First-principles data

| Compound | Symmetry | Functional | EFG V_zz (Ir) [×10²¹ V/m²] | Asymmetry parameter of the electric field gradient at Ir |
|---|---|---|---|---|
| SrIrCuGe2 | I-4m2 | r2SCAN meta-GGA | -11.9 | 0.00 |